{"formula": "Au₃In₅Sn₃Sb", "sg": "Amm2", "case": "+1.5% (001) biaxial strain", "xc": "MACE-MPA-0 (machine-learned potential)", "energy relative to the unstrained cell [meV/atom]": 1.922, "mean in-plane stress, positive in tension [GPa]": 0.741}
{"formula": "Nb₂Mo₃", "sg": "C2/m", "case": "+2% strain along [100], no Poisson relaxation", "xc": "MACE-MPA-0 (machine-learned potential)", "energy relative to the unstrained cell [meV/atom]": 6.678, "uniaxial stress, positive in tension [GPa]": 6.200}
{"formula": "HfSeTe", "case": "sheet, +2% biaxial strain in its plane", "xc": "PBE", "energy relative to the unstrained cell [meV/atom]": 5.805, "mean in-plane stress, positive in tension [N/m]": 1.195}
{"formula": "Ba₂CaAs₂", "sg": "Cmc2₁", "case": "+3.6% (001) biaxial strain", "xc": "PET-MAD-S 1.6 (machine-learned potential)", "energy relative to the unstrained cell [meV/atom]": 15.86, "mean in-plane stress, positive in tension [GPa]": 1.853}
{"formula": "ordered Sn₀.₃₁₂₅Ge₀.₄₃₇₅Si₀.₂₅", "sg": "P3m1", "case": "[11̄00]–[112̄0] shear strain: +3%", "xc": "GFN1-xTB (tight binding)", "energy relative to the unstrained cell [meV/atom]": 1.319, "shear stress [GPa]": 0.676}
{"formula": "HfSnO4", "sg": "Cmmm", "case": "+1% biaxial strain in the (001) plane", "xc": "PET-OMat-S (machine-learned potential)", "energy relative to the unstrained cell [meV/atom]": 2.403, "mean in-plane stress, positive in tension [GPa]": 2.991}
{"formula": "Sr2BN2Br", "sg": "R-3m", "case": "-3% biaxial strain in the (0001) plane", "xc": "PET-OMat-S (machine-learned potential)", "energy relative to the unstrained cell [meV/atom]": 12.02, "mean in-plane stress, positive in tension [GPa]": -2.981}
{"formula": "PtNi3GeSi3", "sg": "Pm", "case": "+2.4% uniaxial strain along [010]", "xc": "MACE-MPA-0 (machine-learned potential)", "energy relative to the unstrained cell [meV/atom]": 1.656, "uniaxial stress, positive in tension [GPa]": 1.691}
{"formula": "CuMg", "sg": "Pm-3m", "case": "+1.5% shear strain between [001] and [110]", "xc": "PET-OMat-S (machine-learned potential)", "energy relative to the unstrained cell [meV/atom]": 0.647, "shear stress [GPa]": 0.890}
{"formula": "AgCuS", "sg": "Cmcm", "case": "+3% biaxial strain in the (001) plane, other dimensions held", "xc": "PBE", "energy relative to the unstrained cell [meV/atom]": 14.24, "mean in-plane stress, positive in tension [GPa]": 3.774}
{"formula": "AlGa3P4", "sg": "P-43m", "case": "-3% biaxial strain in the (001) plane", "xc": "GFN1-xTB (tight binding)", "energy relative to the unstrained cell [meV/atom]": 14.20, "mean in-plane stress, positive in tension [GPa]": -3.556}
{"formula": "lanthanum indium oxide", "sg": "R3̄c", "case": "+2% strain along [0001], no Poisson relaxation", "xc": "PBEsol", "energy relative to the unstrained cell [meV/atom]": 3.128, "uniaxial stress, positive in tension [GPa]": 3.617}